Calculated properties

With HSE06 on r2SCAN geometries, we obtain for an O atom (bonded to 3 In and 1 Zn; 3.99 Å from the defect) at an O vacancy (charge 0; the missing O was bonded to 4 In; nearest metals In at 1.7 Å, In at 2.1 Å, In at 2.1 Å, In at 2.3 Å and Ga at 3.3 Å) in amorphous In-Ga-Zn-O (In:Ga:Zn = 3:2:1) (remark: such values missed their lab check; a learned potential made the glass) a ¹⁷O quadrupolar coupling constant C_Q of 2.97 MHz.
Calculations on an O atom (bonded to 3 In and 1 Zn; to 3 In without the defect; 3.28 Å from the defect) at interstitial H (charge +1; as a hydroxyl; nearest metals Ga at 2.5 Å, In at 2.6 Å, Zn at 2.7 Å, In at 2.8 Å and Ga at 2.8 Å) in amorphous In-Ga-Zn-O (In:Ga:Zn = 2:3:1) with LAK on r2SCAN geometries (remark: such values missed their lab check; a learned potential made the glass) yield a ¹⁷O quadrupolar coupling constant C_Q of 1.27 MHz.
With LAK on r2SCAN geometries, we obtain for an O atom (bonded to 3 Ga; 2.50 Å from the defect) at an O vacancy holding two H (charge +2; as one H on metal and a hydroxyl; the missing O was bonded to 3 Ga; nearest metals Ga at 1.8 Å, Ga at 2.1 Å, Ga at 2.1 Å, Ga at 3.1 Å and Ga at 3.6 Å) in a-In-Ga-O (cation ratio In:Ga = 1:5) (remark: such values missed their lab check; a learned potential made the glass) a ¹⁷O quadrupolar coupling constant C_Q of 4.92 MHz.
Calculations on an O atom (bonded to 4 In at 2.07 to 2.32 Å) in a-In-Ga-O (cation ratio In:Ga = 2:1) (quenched, defect-free, sample ID 4) with r2SCAN meta-GGA (remark: such values missed their lab check; a learned potential made the glass) yield a ¹⁷O quadrupolar coupling constant C_Q of -2.57 MHz and a quadrupolar asymmetry parameter ηQ of 0.50.